Calculated properties

hydroxylated (101) face of α-cristobalite SiO2 with 4.9 OH nm⁻² present as single silanols, band of the Si-O stretch of OH bonded to Si (mixed with the motion of the slab's own bonds; the higher in wavenumber of 2 such; one mode per cell) at the reacting site after the step O-H* + HfCp(NMe2)3 → O-Hf(C5H5)(NMe2)2* + HNMe2, 1.6 nm² cell | PBEsol (remark: the product may have lower forms) | mean length of the stretching bonds 1.612 Å
otherwise H-covered Si(001)-2×1, band of the Ge-H stretch of GeH bonded to three Si (one mode per cell) at the reacting site before the step I* + H* → HI(g) (at facing atoms of two dimer rows (Si-I and Ge-H)), 2.4 nm² cell | rev-vdW-DF2 | mean length of the stretching bonds 1.551 Å